A nanosheet of rhombohedral S2 Sn1 Zn1 (space group No. 160) (2 layers) was studied in rev-vdW-DF2, where its hole conductivity effective mass (directional harmonic mean) equals 2.087 m_e.